Simulation summary

2H-MoTe2 (P63/mmc) with Nb on 3.12% of the Mo sites (4.1×10²⁰ cm⁻³), bulk layered crystal, periodic array of neutral dopants, at the undoped r2SCAN+rVV10 lattice, no spin-orbit coupling
functional: r2SCAN on r2SCAN+rVV10 geometries
remark: not checked against measurements
doping-induced valence band edge shift (aligned at the host cores): 0.037 eV
retained spectral weight at the valence band maximum (VBM): 97 %
atom-projected weight of Nb at the valence band edge E_V: 2.7 %
ΔE_CBM (doped minus undoped, host cores aligned): 0.020 eV
spectral weight retained by the conduction band edge: 99 %
atom-projected weight of Nb at the conduction band edge E_C: 0.9 %

ZnO (P63mc) with Nb on 6.25% of the Zn sites (2.6×10²¹ cm⁻³), periodic array of neutral dopants, at the undoped r2SCAN lattice, no spin-orbit coupling
functional: HSE06 on r2SCAN geometries
remark: not checked against measurements
doping-induced valence band edge shift (aligned at the host cores): -0.032 eV
retained spectral weight at the valence band maximum (VBM): 73 %
atom-projected weight of Nb at the valence band edge E_V: 0.1 %
valence-band-edge spin splitting ΔE_v (minority − majority): 0.023 eV
ΔE_CBM (doped minus undoped, host cores aligned): -0.264 eV
spectral weight retained by the conduction band edge: 94 %

InGaZnO4 (R3m) with Hf on 11.1% of the Ga sites (1.4×10²¹ cm⁻³), crystal with Ga and Zn in separate layers, periodic array of neutral dopants, at the undoped r2SCAN lattice, no spin-orbit coupling
functional: HSE06 on r2SCAN geometries
remark: not checked against measurements
doping-induced valence band edge shift (aligned at the host cores): -0.061 eV
retained spectral weight at the valence band maximum (VBM): 95 %
atom-projected weight of Hf at the valence band edge E_V: 0.3 %
ΔE_CBM (doped minus undoped, host cores aligned): -0.102 eV
spectral weight retained by the conduction band edge: 98 %
atom-projected weight of Hf at the conduction band edge E_C: 1.2 %

SnO2 (P42/mnm) with As on 6.25% of the Sn sites (1.7×10²¹ cm⁻³), periodic array of neutral dopants, at the undoped r2SCAN lattice, no spin-orbit coupling
functional: HSE06 on r2SCAN geometries
remark: not checked against measurements
doping-induced valence band edge shift (aligned at the host cores): 0.002 eV
retained spectral weight at the valence band maximum (VBM): 99 %
atom-projected weight of As at the valence band edge E_V: 0.0 %
ΔE_CBM (doped minus undoped, host cores aligned): -0.645 eV
spectral weight retained by the conduction band edge: 87 %
atom-projected weight of As at the conduction band edge E_C: 9.4 %

bulk InAs (F-43m) in which Y substitutes for 6.25% of the In (N_Y = 1.1×10²¹ cm⁻³), periodic array of neutral dopants, at the undoped r2SCAN+rVV10 lattice, no spin-orbit coupling
functional: TASK on r2SCAN geometries
remark: not checked against measurements
doping-induced valence band edge shift (aligned at the host cores): -0.130 eV
retained spectral weight at the valence band maximum (VBM): 94 %
atom-projected weight of Y at the valence band edge E_V: 3.9 %
ΔE_CBM (doped minus undoped, host cores aligned): 0.224 eV
spectral weight retained by the conduction band edge: 88 %
atom-projected weight of Y at the conduction band edge E_C: 1.1 %

InGaZnO4 (R3m) with H on 1.56% of the O sites (7.7×10²⁰ cm⁻³), crystal with Ga and Zn in separate layers, periodic array of neutral dopants, site beside 1 Ga and 3 Zn, at the undoped r2SCAN lattice, no spin-orbit coupling
functional: DFT-r2SCAN
remark: not checked against measurements
doping-induced valence band edge shift (aligned at the host cores): -0.056 eV
retained spectral weight at the valence band maximum (VBM): 86 %
atom-projected weight of H at the valence band edge E_V: 0.0 %
ΔE_CBM (doped minus undoped, host cores aligned): 0.100 eV
spectral weight retained by the conduction band edge: 95 %
atom-projected weight of H at the conduction band edge E_C: 1.4 %

ZnO:Y (P63mc, [Y] = 1.2×10²¹ cm⁻³, 2.78% of Zn sites), periodic array of neutral dopants, at the undoped r2SCAN lattice, no spin-orbit coupling
functional: HSE06 on r2SCAN geometries
remark: not checked against measurements
doping-induced valence band edge shift (aligned at the host cores): -0.027 eV
retained spectral weight at the valence band maximum (VBM): 91 %
atom-projected weight of Y at the valence band edge E_V: 0.1 %
ΔE_CBM (doped minus undoped, host cores aligned): -0.106 eV
spectral weight retained by the conduction band edge: 96 %
atom-projected weight of Y at the conduction band edge E_C: 1.7 %

In2O3 in the Ia-3 structure with 2.08% substitution of O by F (9.5×10²⁰ cm⁻³), periodic array of neutral dopants, at the undoped r2SCAN lattice, no spin-orbit coupling
functional: DFT-r2SCAN
remark: not checked against measurements
doping-induced valence band edge shift (aligned at the host cores): -0.027 eV
retained spectral weight at the valence band maximum (VBM): 97 %
atom-projected weight of F at the valence band edge E_V: 0.0 %
ΔE_CBM (doped minus undoped, host cores aligned): -0.078 eV
spectral weight retained by the conduction band edge: 99 %
atom-projected weight of F at the conduction band edge E_C: 0.3 %

SiGe (F-43m) with Sn on 3.7% of the Si sites (8.7×10²⁰ cm⁻³), ordered alloy, periodic array of neutral dopants, at the undoped r2SCAN lattice, no spin-orbit coupling
functional: HSE06 on r2SCAN geometries
remark: not checked against measurements
doping-induced valence band edge shift (aligned at the host cores): 0.055 eV
retained spectral weight at the valence band maximum (VBM): 97 %
atom-projected weight of Sn at the valence band edge E_V: 4.9 %
ΔE_CBM (doped minus undoped, host cores aligned): 0.002 eV
spectral weight retained by the conduction band edge: 99 %
atom-projected weight of Sn at the conduction band edge E_C: 2.1 %

S-site-doped 2H-MoS2 (P63/mmc) with an atomic ratio P/(S + P) of 2.08% (7.7×10²⁰ cm⁻³), bulk layered crystal, periodic array of neutral dopants, at the undoped r2SCAN+rVV10 lattice, no spin-orbit coupling
functional: LAK on r2SCAN+rVV10 geometries
remark: not checked against measurements
doping-induced valence band edge shift (aligned at the host cores): 0.101 eV
retained spectral weight at the valence band maximum (VBM): 94 %
atom-projected weight of P at the valence band edge E_V: 3.5 %
ΔE_CBM (doped minus undoped, host cores aligned): 0.025 eV
spectral weight retained by the conduction band edge: 97 %
atom-projected weight of P at the conduction band edge E_C: 0.1 %

4H-SiC (P63mc) with Al on 2.78% of the C sites (1.3×10²¹ cm⁻³), periodic array of neutral dopants, site beside 4 Si (quasi-cubic), at the undoped r2SCAN lattice, site symmetry 3m, no spin-orbit coupling
functional: LAK on r2SCAN geometries
remark: not checked against measurements; another form is close in energy, and other methods may prefer it
doping-induced valence band edge shift (aligned at the host cores): -0.166 eV
retained spectral weight at the valence band maximum (VBM): 78 %
atom-projected weight of Al at the valence band edge E_V: 0.6 %
valence-band-edge spin splitting ΔE_v (minority − majority): 0.016 eV
ΔE_CBM (doped minus undoped, host cores aligned): 0.057 eV
spectral weight retained by the conduction band edge: 94 %

ZnO:Si (P63mc, [Si] = 2.6×10²¹ cm⁻³, 6.25% of Zn sites), periodic array of neutral dopants, at the undoped r2SCAN lattice, no spin-orbit coupling
functional: LAK on r2SCAN geometries
remark: not checked against measurements
doping-induced valence band edge shift (aligned at the host cores): -0.039 eV
retained spectral weight at the valence band maximum (VBM): 67 %
atom-projected weight of Si at the valence band edge E_V: 0.0 %
ΔE_CBM (doped minus undoped, host cores aligned): -0.332 eV
spectral weight retained by the conduction band edge: 92 %
atom-projected weight of Si at the conduction band edge E_C: 3.0 %

Ga-site-doped GaAs (F-43m) with 3.4×10²⁰ Zn atoms per cm³ (1.56% of that sublattice), periodic array of neutral dopants, at the undoped r2SCAN lattice, no spin-orbit coupling
functional: TASK on r2SCAN geometries
remark: not checked against measurements
doping-induced valence band edge shift (aligned at the host cores): 0.054 eV
retained spectral weight at the valence band maximum (VBM): 97 %
atom-projected weight of Zn at the valence band edge E_V: 1.4 %
ΔE_CBM (doped minus undoped, host cores aligned): 0.031 eV
spectral weight retained by the conduction band edge: 98 %
atom-projected weight of Zn at the conduction band edge E_C: 0.2 %

bulk InAs (F-43m) in which Zn substitutes for 6.25% of the In (N_Zn = 1.1×10²¹ cm⁻³), periodic array of neutral dopants, at the undoped r2SCAN+rVV10 lattice, no spin-orbit coupling
functional: TASK on r2SCAN geometries
remark: not checked against measurements
doping-induced valence band edge shift (aligned at the host cores): 0.097 eV
retained spectral weight at the valence band maximum (VBM): 99 %
atom-projected weight of Zn at the valence band edge E_V: 2.5 %
ΔE_CBM (doped minus undoped, host cores aligned): 0.105 eV
spectral weight retained by the conduction band edge: 99 %
atom-projected weight of Zn at the conduction band edge E_C: 2.7 %

4H-SiC (P63mc) with Sb on 6.25% of the Si sites (3.0×10²¹ cm⁻³), periodic array of neutral dopants, site beside 4 C (quasi-cubic), at the undoped r2SCAN lattice, site symmetry 3m, no spin-orbit coupling
functional: HSE06 on r2SCAN geometries
remark: not checked against measurements; another form is close in energy, and other methods may prefer it
doping-induced valence band edge shift (aligned at the host cores): -0.099 eV
retained spectral weight at the valence band maximum (VBM): 97 %
atom-projected weight of Sb at the valence band edge E_V: 3.1 %
ΔE_CBM (doped minus undoped, host cores aligned): -0.271 eV
spectral weight retained by the conduction band edge: 97 %
atom-projected weight of Sb at the conduction band edge E_C: 17 %

silicon (space group Fd-3m) substitutionally doped with bismuth to 2.3×10²⁰ atoms/cm³ (0.463 atomic percent), periodic array of neutral dopants, at the undoped r2SCAN lattice, no spin-orbit coupling
functional: TASK on r2SCAN geometries
remark: not checked against measurements
doping-induced valence band edge shift (aligned at the host cores): -0.010 eV
retained spectral weight at the valence band maximum (VBM): 100 %
atom-projected weight of Bi at the valence band edge E_V: 0.8 %
ΔE_CBM (doped minus undoped, host cores aligned): -0.039 eV
spectral weight retained by the conduction band edge: 96 %
atom-projected weight of Bi at the conduction band edge E_C: 2.6 %

GaAs (F-43m) with Si on 3.7% of the As sites (8.1×10²⁰ cm⁻³), periodic array of neutral dopants, at the undoped r2SCAN lattice, no spin-orbit coupling
functional: DFT-r2SCAN
remark: not checked against measurements
doping-induced valence band edge shift (aligned at the host cores): 0.124 eV
retained spectral weight at the valence band maximum (VBM): 94 %
atom-projected weight of Si at the valence band edge E_V: 4.9 %
ΔE_CBM (doped minus undoped, host cores aligned): 0.089 eV
spectral weight retained by the conduction band edge: 94 %
atom-projected weight of Si at the conduction band edge E_C: 0.6 %

indium-doped 4H-SiC (P6_3mc) containing 1.0×10²¹ cm⁻³ of substitutional In_Si (2.08% of that sublattice), periodic array of neutral dopants, site beside 4 C (hexagonal), at the undoped r2SCAN lattice, site symmetry 3m, no spin-orbit coupling
functional: LAK on r2SCAN geometries
remark: not checked against measurements; another form is close in energy, and other methods may prefer it
doping-induced valence band edge shift (aligned at the host cores): 0.137 eV
retained spectral weight at the valence band maximum (VBM): 72 %
atom-projected weight of In at the valence band edge E_V: 6.4 %
valence-band-edge spin splitting ΔE_v (minority − majority): 0.032 eV
ΔE_CBM (doped minus undoped, host cores aligned): 0.072 eV
spectral weight retained by the conduction band edge: 97 %

3C polytype of SiC (F-43m) with phosphorus substituting for 3.7% of the carbon at a dopant density of 1.8×10²¹ cm⁻³, periodic array of neutral dopants, at the undoped r2SCAN lattice, no spin-orbit coupling
functional: DFT-r2SCAN
remark: not checked against measurements
doping-induced valence band edge shift (aligned at the host cores): 0.004 eV
retained spectral weight at the valence band maximum (VBM): 96 %
atom-projected weight of P at the valence band edge E_V: 6.7 %
ΔE_CBM (doped minus undoped, host cores aligned): -0.134 eV
spectral weight retained by the conduction band edge: 98 %
atom-projected weight of P at the conduction band edge E_C: 3.7 %

silicon (space group Fd-3m) substitutionally doped with antimony to 7.7×10²⁰ atoms/cm³ (1.56 atomic percent), periodic array of neutral dopants, at the undoped r2SCAN lattice, no spin-orbit coupling
functional: HSE06 on r2SCAN geometries
remark: not checked against measurements
doping-induced valence band edge shift (aligned at the host cores): -0.037 eV
retained spectral weight at the valence band maximum (VBM): 99 %
atom-projected weight of Sb at the valence band edge E_V: 3.3 %
ΔE_CBM (doped minus undoped, host cores aligned): -0.074 eV
spectral weight retained by the conduction band edge: 98 %
atom-projected weight of Sb at the conduction band edge E_C: 5.0 %

4H-SiC:Ge (P63mc, 1.56% of Si sites, [Ge] = 7.6×10²⁰ cm⁻³), periodic array of neutral dopants, site beside 4 C (hexagonal), at the undoped r2SCAN lattice, site symmetry 3m, no spin-orbit coupling
functional: DFT-r2SCAN
remark: not checked against measurements; another form is close in energy, and other methods may prefer it
doping-induced valence band edge shift (aligned at the host cores): 0.005 eV
retained spectral weight at the valence band maximum (VBM): 99 %
atom-projected weight of Ge at the valence band edge E_V: 0.6 %
ΔE_CBM (doped minus undoped, host cores aligned): 0.011 eV
spectral weight retained by the conduction band edge: 99 %
atom-projected weight of Ge at the conduction band edge E_C: 1.0 %

P42/mnm SnO2 containing 5.7×10²⁰ Bi atoms/cm³ in place of 2.08% of the Sn atoms, periodic array of neutral dopants, at the undoped r2SCAN lattice, no spin-orbit coupling
functional: DFT-r2SCAN
remark: not checked against measurements; its carriers are neither clearly free nor bound
doping-induced valence band edge shift (aligned at the host cores): -0.011 eV
retained spectral weight at the valence band maximum (VBM): 99 %
atom-projected weight of Bi at the valence band edge E_V: 0.0 %
valence-band-edge spin splitting ΔE_v (minority − majority): 0.008 eV

GaN:Se (P6₃mc) with [Se] = 9.2×10²⁰ cm⁻³ (2.08% of N sites), periodic array of neutral dopants, at the undoped r2SCAN lattice, no spin-orbit coupling
functional: DFT-r2SCAN
remark: not checked against measurements
doping-induced valence band edge shift (aligned at the host cores): -0.013 eV
retained spectral weight at the valence band maximum (VBM): 98 %
atom-projected weight of Se at the valence band edge E_V: 2.1 %
ΔE_CBM (doped minus undoped, host cores aligned): -0.017 eV
spectral weight retained by the conduction band edge: 97 %
atom-projected weight of Se at the conduction band edge E_C: 0.6 %

crystalline InGaZnO4 (R3m) at a substitutional Y doping level of 3.1×10²¹/cm³ (Ga-site fraction 25%), crystal with Ga and Zn in separate layers, periodic array of neutral dopants, at the undoped r2SCAN lattice, no spin-orbit coupling
functional: LAK on r2SCAN geometries
remark: not checked against measurements
doping-induced valence band edge shift (aligned at the host cores): 0.014 eV
retained spectral weight at the valence band maximum (VBM): 94 %
atom-projected weight of Y at the valence band edge E_V: 0.6 %
ΔE_CBM (doped minus undoped, host cores aligned): 0.197 eV
spectral weight retained by the conduction band edge: 88 %
atom-projected weight of Y at the conduction band edge E_C: 3.1 %